Q: What does r2SCAN give for P at the Σ17 (410)[001] symmetric tilt grain boundary in fcc Cu (substituting for Cu 1.1 Å from the boundary plane, one solute atom per 0.79 nm²) (remark: this method missed its lab check)?
A: The energy of the segregated solute minus that of the solute on a substitutional site in bulk Cu is -0.79 eV.

Task: estimate the PBE0-D3(BJ)//ωB97X-D3(BJ) result for the gas-phase ion-pair formation e⁻ + SiMe3(CH2tBu) → SiMe3⁻ + CH2tBu⁺ (rearranged) + e⁻ (remark: not checked against measurements).
Answer: thermodynamic threshold (T = 0 K) 9.28 eV